Relaxed structures from a DFT study of Cd on Si's site at the perfect screw dislocation in Si (Fd-3m)

They can include metastable forms and reference structures, such as a clean host or a free molecule. Learned potentials proposed many of the starting structures, and made any amorphous part.

The defect in the dipole's cell (CdSi575, charge -2), relaxed in r2SCAN:
576
Lattice="20.3435 -18.8596 1.9249 19.8426 18.8596 -1.9245 0 0 15.3992" pbc="T T T"
Si 28.89 9.811 -0.952
Si 13.282 8.968 -0.698
Si 26.655 9.066 -0.732
Si 13.279 6.612 -0.631
Si 15.5 9.778 -0.556
Si 24.409 13.01 -0.574
Si 17.762 5.876 -0.462
Si 24.442 5.92 -0.527
Si 19.971 9.04 -0.494
Si 22.194 9.844 -0.534
Si 15.497 12.137 -0.527
Si 22.186 12.203 -0.485
Si 19.981 6.683 -0.45
Si 17.717 12.937 -0.447
Si 17.792 3.521 -0.321
Si 17.692 15.293 -0.318
Si 19.905 16.106 -0.293
Si 13.569 -0.455 0.048
Si 15.734 0.361 -0.03
Si 32.419 0.413 -0.037
Si 39.047 0.384 0.006
Si 19.844 18.458 -0.048
Si 5.594 0.44 0.081
Si 24.653 -3.504 0.395
Si 13.504 -2.814 0.36
Si 5.486 2.785 0.359
Si 34.542 3.511 0.405
Si 26.874 -2.696 0.535
Si 28.75 0.585 0.478
Si 11.318 -3.704 0.644
Si 32.346 2.706 0.552
Si 7.718 3.507 0.608
Si 11.305 -6.023 0.72
Si 7.712 5.882 0.702
Si 29.142 -6.664 0.826
Si 30.015 6.665 0.849
Si 30.019 9.023 0.924
Si 9.053 -6.689 1.046
Si 9.926 6.653 1.047
Si 9.927 9.016 0.965
Si 31.361 -5.897 1.183
Si 31.337 -3.53 1.243
Si 27.76 6.009 1.187
Si 12.165 9.753 1.191
Si 25.544 9.85 1.239
Si 12.204 2.676 1.347
Si 27.755 3.688 1.264
Si 14.41 5.842 1.34
Si 25.542 12.214 1.3
Si 6.762 -2.666 1.378
Si 16.631 6.646 1.437
Si 23.323 6.704 1.406
Si 16.624 9.003 1.385
Si 23.317 9.063 1.374
Si 18.845 9.807 1.43
Si 14.377 12.92 1.388
Si 4.542 -3.486 1.499
Si 33.567 -2.78 1.514
Si 25.573 2.787 1.538
Si 14.426 3.484 1.489
Si 21.103 5.902 1.482
Si 18.836 12.163 1.471
Si 21.054 12.969 1.463
Si 10.286 -0.552 1.603
Si 18.915 2.735 1.637
Si 21.127 3.545 1.615
Si 21.026 15.323 1.602
Si 33.511 -0.429 1.82
Si 25.483 0.426 1.84
Si 23.32 -0.383 1.928
Si 2.192 0.416 1.905
Si 12.405 0.352 1.883
Si 18.987 0.384 1.9
Si 35.724 0.36 1.934
Si 16.781 -0.434 1.952
Si 6.677 -0.341 2.027
Si 19.153 -16.123 2.18
Si 21.364 -15.307 2.202
Si 21.282 -3.538 2.209
Si 16.833 -2.787 2.185
Si 21.347 -12.951 2.333
Si 19.093 -6.696 2.339
Si 21.309 -5.892 2.348
Si 14.621 -3.591 2.29
Si 23.49 -2.724 2.252
Si 35.661 2.707 2.272
Si 4.36 3.574 2.284
Si 16.894 -12.202 2.374
Si 23.565 -12.148 2.408
Si 16.884 -9.85 2.426
Si 23.567 -9.79 2.439
Si 19.102 -9.049 2.382
Si 14.631 -5.946 2.421
Si 14.678 -12.998 2.472
Si 25.794 -6.625 2.508
Si 10.153 -2.775 2.513
Si 12.411 -9.093 2.625
Si 25.787 -8.981 2.575
Si 12.416 -6.744 2.632
Si 28.043 -3.488 2.572
Si 31.158 3.511 2.572
Si 28.031 -5.857 2.695
Si 8.814 2.864 2.654
Si 31.148 5.864 2.71
Si 8.71 0.559 2.931
Si 28.757 0.615 2.901
Si 28.891 9.828 2.903
Si 7.933 -5.868 3.037
Si 11.06 5.846 3.04
Si 32.512 -6.759 3.098
Si 28.907 2.919 3.125
Si 26.655 9.084 3.149
Si 7.945 -3.499 3.155
Si 30.254 -2.757 3.195
Si 11.063 3.481 3.181
Si 13.287 6.625 3.228
Si 26.65 6.733 3.161
Si 13.281 8.984 3.159
Si 24.434 5.93 3.331
Si 15.504 9.781 3.294
Si 22.19 9.838 3.312
Si 15.498 12.139 3.322
Si 24.407 12.999 3.265
Si 34.7 -3.58 3.43
Si 17.755 5.868 3.386
Si 19.976 6.676 3.397
Si 19.969 9.033 3.354
Si 22.184 12.196 3.362
Si 17.717 12.941 3.405
Si 36.919 -2.782 3.549
Si 3.393 -2.718 3.481
Si 15.564 2.695 3.472
Si 17.779 3.511 3.525
Si 24.45 3.573 3.453
Si 17.692 15.297 3.535
Si 22.239 2.769 3.565
Si 19.905 16.107 3.562
Si 26.732 -0.328 3.736
Si 3.242 -0.377 3.818
Si 36.896 -0.428 3.797
Si 15.606 0.353 3.828
Si 22.267 0.419 3.832
Si 39.096 0.385 3.845
Si 19.849 18.458 3.832
Si 13.381 -0.461 3.93
Si 20.085 -0.403 3.86
Si 5.407 0.435 3.897
Si 32.503 0.365 3.855
Si 22.493 -16.093 4.101
Si 18.033 -15.343 4.143
Si 17.951 -3.57 4.127
Si 20.161 -2.754 4.103
Si 30.379 -0.538 4.133
Si 24.639 -3.483 4.239
Si 13.491 -2.805 4.209
Si 5.473 2.794 4.209
Si 18.01 -12.986 4.279
Si 24.688 -12.931 4.335
Si 20.229 -12.179 4.269
Si 20.223 -9.821 4.309
Si 22.445 -9.016 4.35
Si 15.756 -6.725 4.334
Si 22.441 -6.657 4.298
Si 17.973 -5.924 4.257
Si 34.521 3.49 4.255
Si 13.54 -12.233 4.44
Si 15.758 -9.081 4.367
Si 24.663 -5.847 4.39
Si 26.858 -2.661 4.353
Si 32.298 2.687 4.398
Si 26.911 -12.15 4.504
Si 13.539 -9.883 4.507
Si 26.913 -9.794 4.516
Si 11.258 -3.528 4.459
Si 7.658 3.683 4.493
Si 11.264 -5.902 4.557
Si 7.671 6.002 4.566
Si 29.149 -6.683 4.682
Si 30.013 6.664 4.698
Si 29.143 -9.042 4.76
Si 9.931 9.023 4.816
Si 30.016 9.023 4.773
Si 9.048 -6.669 4.904
Si 9.924 6.665 4.891
Si 31.403 -6.016 5.001
Si 27.787 5.92 5.043
Si 31.409 -3.692 5.064
Si 27.794 3.559 5.138
Si 12.163 9.768 5.055
Si 25.527 9.88 5.094
Si 6.771 -2.697 5.199
Si 12.214 2.646 5.226
Si 14.412 5.823 5.19
Si 16.625 9 5.235
Si 23.31 9.068 5.225
Si 25.527 12.231 5.158
Si 14.383 12.913 5.243
Si 4.548 -3.503 5.338
Si 14.436 3.462 5.345
Si 21.094 5.907 5.334
Si 16.632 6.64 5.288
Si 23.311 6.711 5.258
Si 18.848 9.805 5.279
Si 18.841 12.163 5.32
Si 21.061 12.971 5.313
Si 33.595 -2.806 5.371
Si 25.571 2.794 5.385
Si 8.691 0.53 5.452
Si 18.904 2.737 5.486
Si 21.115 3.552 5.466
Si 21.035 15.328 5.451
Si 6.571 -0.373 5.732
Si 33.654 -0.446 5.695
Si 18.959 0.385 5.733
Si 25.643 0.443 5.662
Si 16.772 -0.435 5.76
Si 23.43 -0.369 5.761
Si 2.207 0.415 5.807
Si 35.826 0.36 5.77
Si 12.303 0.322 5.878
Si 19.168 -16.123 6.029
Si 16.825 -2.785 6.028
Si 21.379 -15.314 6.05
Si 14.615 -3.594 6.137
Si 21.288 -3.53 6.062
Si 23.502 -2.714 6.109
Si 35.674 2.701 6.111
Si 4.359 3.573 6.141
Si 21.356 -12.957 6.182
Si 16.882 -12.212 6.228
Si 19.099 -9.051 6.234
Si 19.093 -6.695 6.192
Si 21.313 -5.887 6.2
Si 14.66 -13.013 6.329
Si 23.574 -12.154 6.258
Si 16.878 -9.855 6.278
Si 23.568 -9.798 6.288
Si 14.63 -5.948 6.263
Si 12.405 -9.085 6.45
Si 25.794 -9.015 6.419
Si 12.407 -6.73 6.436
Si 25.788 -6.652 6.353
Si 28.007 -3.5 6.394
Si 8.822 2.752 6.361
Si 31.123 3.482 6.44
Si 28.014 -5.868 6.537
Si 10.163 -2.883 6.506
Si 30.357 -0.578 6.644
Si 31.131 5.851 6.56
Si 10.267 -0.578 6.782
Si 28.888 9.82 6.752
Si 7.916 -5.862 6.897
Si 30.258 -2.889 6.91
Si 11.043 5.843 6.882
Si 32.507 -6.74 6.982
Si 7.914 -3.497 7.035
Si 11.03 3.476 7.003
Si 26.645 6.742 6.972
Si 13.286 8.957 7
Si 26.65 9.086 6.976
Si 28.899 2.783 7.057
Si 13.282 6.604 7.068
Si 15.502 9.774 7.144
Si 24.409 13.012 7.13
Si 17.762 5.876 7.24
Si 24.433 5.933 7.173
Si 19.971 9.04 7.208
Si 22.193 9.845 7.167
Si 15.498 12.133 7.178
Si 22.186 12.204 7.218
Si 34.711 -3.593 7.294
Si 3.412 -2.721 7.326
Si 15.582 2.703 7.335
Si 24.447 3.578 7.304
Si 19.98 6.684 7.253
Si 17.718 12.934 7.253
Si 36.921 -2.784 7.407
Si 22.235 2.769 7.407
Si 17.791 3.522 7.382
Si 17.692 15.29 7.388
Si 19.905 16.105 7.409
Si 32.391 0.316 7.576
Si 22.274 0.415 7.642
Si 3.376 -0.378 7.683
Si 20.072 -0.402 7.688
Si 26.634 -0.373 7.683
Si 36.886 -0.433 7.676
Si 15.734 0.362 7.676
Si 39.072 0.385 7.703
Si 19.848 18.458 7.657
Si 13.569 -0.453 7.752
Si 5.598 0.44 7.781
Si 28.746 0.557 7.905
Si 22.492 -16.092 7.963
Si 18.041 -15.34 7.987
Si 17.944 -3.566 7.974
Si 20.155 -2.753 7.951
Si 18.013 -12.986 8.126
Si 20.231 -12.18 8.114
Si 22.438 -6.664 8.147
Si 17.965 -5.922 8.107
Si 24.642 -3.503 8.089
Si 13.504 -2.812 8.062
Si 5.487 2.784 8.058
Si 34.52 3.463 8.094
Si 24.691 -12.931 8.194
Si 20.224 -9.825 8.157
Si 15.75 -9.083 8.218
Si 22.444 -9.02 8.197
Si 15.746 -6.726 8.185
Si 24.66 -5.863 8.237
Si 26.862 -2.696 8.227
Si 32.298 2.643 8.222
Si 13.522 -12.231 8.292
Si 11.318 -3.701 8.346
Si 7.718 3.507 8.307
Si 26.906 -12.131 8.402
Si 13.522 -9.866 8.353
Si 26.909 -9.781 8.393
Si 11.305 -6.019 8.422
Si 7.711 5.881 8.401
Si 29.145 -6.675 8.529
Si 29.145 -9.037 8.611
Si 30.014 6.668 8.554
Si 30.02 9.027 8.625
Si 9.053 -6.683 8.748
Si 9.925 6.652 8.745
Si 9.925 9.014 8.665
Si 31.371 -5.927 8.859
Si 31.361 -3.565 8.935
Si 27.76 6.006 8.875
Si 12.165 9.748 8.88
Si 25.544 9.854 8.95
Si 12.204 2.677 9.049
Si 27.755 3.687 8.952
Si 14.409 5.844 9.044
Si 25.542 12.217 9.007
Si 6.762 -2.665 9.08
Si 16.631 6.646 9.139
Si 23.323 6.709 9.112
Si 16.622 9.003 9.087
Si 23.316 9.066 9.077
Si 18.844 9.807 9.132
Si 14.372 12.918 9.089
Si 4.542 -3.486 9.203
Si 33.584 -2.807 9.218
Si 25.568 2.796 9.228
Si 14.425 3.486 9.192
Si 21.104 5.904 9.186
Si 18.833 12.163 9.174
Si 21.052 12.969 9.165
Si 10.285 -0.55 9.305
Si 18.917 2.736 9.341
Si 21.129 3.548 9.322
Si 21.024 15.323 9.305
Si 33.505 -0.461 9.507
Si 25.5 0.437 9.54
Si 23.336 -0.38 9.617
Si 2.196 0.414 9.607
Si 12.403 0.354 9.585
Si 18.989 0.385 9.611
Si 35.721 0.352 9.6
Si 16.783 -0.433 9.659
Si 6.676 -0.34 9.73
Si 19.16 -16.123 9.881
Si 21.369 -15.307 9.902
Si 21.283 -3.539 9.908
Si 16.834 -2.786 9.888
Si 21.348 -12.952 10.033
Si 19.089 -6.702 10.038
Si 21.306 -5.895 10.047
Si 14.621 -3.591 9.992
Si 23.494 -2.723 9.955
Si 35.655 2.696 9.968
Si 4.36 3.572 9.984
Si 16.878 -12.224 10.075
Si 23.566 -12.15 10.107
Si 16.874 -9.865 10.125
Si 23.566 -9.793 10.139
Si 19.095 -9.059 10.081
Si 14.632 -5.945 10.122
Si 14.654 -13.031 10.167
Si 25.791 -6.632 10.207
Si 10.153 -2.773 10.214
Si 12.412 -9.092 10.326
Si 25.785 -8.986 10.274
Si 12.416 -6.743 10.333
Si 28.04 -3.501 10.263
Si 31.155 3.473 10.272
Si 28.025 -5.866 10.392
Si 28.802 0.557 10.374
Si 8.813 2.866 10.355
Si 31.15 5.839 10.404
Si 8.709 0.56 10.633
Si 28.893 9.825 10.606
Si 7.932 -5.865 10.74
Si 11.058 5.85 10.741
Si 32.51 -6.767 10.792
Si 30.26 -2.793 10.846
Si 28.91 2.844 10.782
Si 7.944 -3.497 10.857
Si 11.061 3.484 10.881
Si 13.283 6.635 10.928
Si 26.668 6.71 10.868
Si 13.276 8.997 10.862
Si 26.662 9.069 10.851
Si 24.442 5.929 11.032
Si 15.501 9.784 10.995
Si 22.19 9.839 11.016
Si 15.489 12.141 11.027
Si 24.405 13.001 10.968
Si 17.756 5.87 11.087
Si 19.976 6.678 11.099
Si 19.968 9.034 11.055
Si 22.183 12.196 11.064
Si 17.71 12.943 11.105
Si 34.688 -3.583 11.157
Si 3.39 -2.717 11.184
Si 15.565 2.697 11.174
Si 17.781 3.513 11.227
Si 24.466 3.574 11.16
Si 17.683 15.299 11.239
Si 36.908 -2.786 11.251
Si 22.254 2.766 11.266
Si 19.897 16.108 11.263
Si 26.8 -0.336 11.39
Si 3.239 -0.377 11.523
Si 36.866 -0.433 11.493
Si 32.482 0.333 11.523
Si 15.606 0.354 11.531
Si 22.306 0.416 11.54
Si 39.073 0.38 11.537
Si 19.827 18.458 11.531
Si 30.354 -0.573 11.624
Si 13.381 -0.461 11.632
Si 20.112 -0.401 11.563
Si 5.405 0.436 11.6
Si 22.493 -16.095 11.802
Si 18.028 -15.35 11.839
Si 17.957 -3.57 11.827
Si 20.168 -2.754 11.805
Si 24.654 -3.485 11.936
Si 13.491 -2.805 11.91
Si 5.472 2.794 11.91
Si 18.005 -12.993 11.978
Si 24.688 -12.934 12.034
Si 20.225 -12.183 11.967
Si 20.221 -9.825 12.008
Si 22.442 -9.019 12.049
Si 15.756 -6.729 12.034
Si 22.44 -6.659 11.995
Si 17.975 -5.926 11.957
Si 34.51 3.471 11.952
Si 13.537 -12.248 12.14
Si 15.756 -9.086 12.067
Si 24.662 -5.852 12.088
Si 26.877 -2.666 12.055
Si 32.294 2.65 12.1
Si 26.91 -12.152 12.204
Si 13.538 -9.894 12.204
Si 26.911 -9.798 12.216
Si 11.259 -3.528 12.16
Si 7.657 3.685 12.194
Si 11.265 -5.903 12.257
Si 7.67 6.004 12.267
Si 29.146 -6.682 12.385
Si 30.024 6.642 12.399
Si 29.139 -9.04 12.459
Si 9.928 9.03 12.517
Si 30.019 9.007 12.47
Si 9.049 -6.671 12.604
Si 9.922 6.671 12.592
Si 31.403 -6.016 12.687
Si 27.813 5.863 12.741
Si 31.382 -3.703 12.765
Si 27.831 3.482 12.85
Si 12.157 9.788 12.76
Si 25.53 9.871 12.792
Si 6.77 -2.696 12.9
Si 12.213 2.648 12.926
Si 14.408 5.83 12.89
Si 16.623 9.002 12.935
Si 23.312 9.064 12.926
Si 25.529 12.225 12.856
Si 14.372 12.923 12.946
Si 4.547 -3.502 13.039
Si 14.433 3.468 13.044
Si 21.098 5.905 13.032
Si 16.63 6.642 12.988
Si 23.318 6.706 12.96
Si 18.846 9.807 12.98
Si 18.837 12.165 13.019
Si 21.059 12.972 13.012
Si 33.558 -2.789 13.081
Si 25.592 2.779 13.086
Si 21.034 15.329 13.149
Si 8.69 0.531 13.153
Si 18.911 2.736 13.184
Si 21.123 3.55 13.165
Si 6.571 -0.372 13.433
Si 33.589 -0.424 13.428
Si 18.971 0.384 13.43
Si 25.734 0.437 13.359
Si 16.781 -0.436 13.457
Si 23.498 -0.373 13.463
Si 2.192 0.414 13.507
Si 35.78 0.353 13.466
Si 12.3 0.322 13.577
Si 19.159 -16.13 13.728
Si 21.37 -15.321 13.748
Si 16.827 -2.787 13.726
Si 14.616 -3.596 13.835
Si 21.301 -3.528 13.762
Si 23.521 -2.718 13.811
Si 35.661 2.699 13.817
Si 4.356 3.572 13.841
Si 21.349 -12.966 13.88
Si 16.878 -12.219 13.927
Si 19.098 -9.053 13.934
Si 19.096 -6.696 13.892
Si 21.317 -5.886 13.9
Si 14.657 -13.029 14.028
Si 23.566 -12.165 13.956
Si 16.877 -9.86 13.977
Si 23.558 -9.812 13.988
Si 25.77 -6.682 14.048
Si 14.631 -5.951 13.962
Si 12.406 -9.094 14.148
Si 25.78 -9.036 14.119
Si 12.408 -6.736 14.134
Si 27.989 -3.549 14.101
Si 8.822 2.754 14.061
Si 27.982 -5.894 14.234
Si 10.163 -2.884 14.205
Cd 30.281 -0.508 14.202
Si 31.129 3.451 14.151
Si 31.135 5.825 14.264
Si 10.266 -0.578 14.481
Si 7.916 -5.864 14.596
Si 30.209 -2.99 14.613
Si 11.042 5.846 14.582
Si 32.492 -6.716 14.69
Si 7.915 -3.499 14.733
Si 11.03 3.478 14.703
Si 26.659 6.716 14.663
Si 28.92 2.744 14.819
Si 34.689 -3.581 14.992
Si 3.409 -2.719 15.025
Si 15.582 2.703 15.03
Si 24.46 3.564 15.004
Si 36.904 -2.78 15.107
Si 22.245 2.764 15.105
Si 22.298 0.409 15.331
Si 3.369 -0.376 15.379
Si 20.089 -0.403 15.382
Si 26.694 -0.364 15.429
Si 36.853 -0.429 15.376
Si 20.16 -2.754 15.648
Si 22.486 -16.092 15.662
Si 18.029 -15.345 15.685
Si 17.948 -3.566 15.671
Si 18.012 -12.988 15.824
Si 20.229 -12.182 15.812
Si 22.441 -6.664 15.848
Si 17.967 -5.922 15.805
Si 24.689 -12.932 15.894
Si 20.223 -9.826 15.856
Si 15.75 -9.084 15.917
Si 22.443 -9.022 15.897
Si 15.747 -6.727 15.884
Si 24.662 -5.864 15.934
Si 13.522 -12.239 15.994
Si 26.905 -12.131 16.104
Si 13.522 -9.873 16.051
Si 26.909 -9.781 16.094
Si 29.144 -9.028 16.314
